Crystal; Symmetry; Functional; Remark; Computed excess of the optical onset over the energy gap [eV]; Photon energy at which the direct absorption coefficient reaches 10 μm⁻¹ [eV]; Direct contribution to the absorption coefficient at 589 nm [per μm]; Ideal solar cell efficiency for a 0.5 μm thick absorber with direct absorption only [%]
ordered K0.5Na0.5PbAs; P3m1; r2SCAN shifted to the HSE06 gap + SOC; -; 0.10; 1.54; 27; 6.6
CsKAgF6; C2; r2SCAN shifted to the HSE06 gap; -; 0.01; 3.97; 0.00; 4.5
BaSn2I6; R-3m; r2SCAN+rVV10 shifted to the HSE06 gap; -; 0.46; 3.44; 0.00; 7.2
ordered Sn0.5Ge0.5Te; R3m; r2SCAN+rVV10 shifted to the HSE06 gap; -; 1.05; 1.38; 35; 1.7
SrIrF6; P-1; r2SCAN shifted to the HSE06 gap; -; 0.10; 5.18; 0.00; 5.2
RbBiO3; R-3; r2SCAN shifted to the HSE06 gap; -; 0.35; 3.24; 0.00; 6.3
Ca2PuO6; Pnnm; r2SCAN shifted to the HSE06 gap; -; 0.11; 2.78; 0.00; 11.1
Ruddlesden-Popper Ca4Mn3O10; -; r2SCAN+U shifted to the HSE06 gap; -; 0.13; 2.95; 0.00; 8.4
Li3Tb2TmSe6; C2/m; r2SCAN shifted to the HSE06 gap; 4f levels left out; 1.16; 3.57; 0.00; 0.9
Tl2MoBr6; I4/m; r2SCAN+U+rVV10 shifted to the HSE06 gap; -; 0.59; 1.64; 7.4; 16.6
La3WN5; I4/mcm; r2SCAN shifted to the HSE06 gap; -; 0.69; 2.90; 0.19; 13.9
Sr3ZnON2; P4/mmm; r2SCAN shifted to the HSE06 gap; -; 0.44; 2.76; 0.018; 13.0
Ca2VN3; Cmce; r2SCAN shifted to the HSE06 gap; -; 0.01; 3.22; 0.00; 14.0
LiY4BiS8; R3m; r2SCAN shifted to the HSE06 gap + SOC; -; 0.04; 3.18; 0.00; 7.8
Sr3GeS4; Pmmm; r2SCAN+rVV10 shifted to the HSE06 gap; -; 0.10; 2.37; 0.00; 14.7
BaCu2ZrS4; I222; r2SCAN shifted to the HSE06 gap; -; 0.22; 2.87; 0.00; 13.6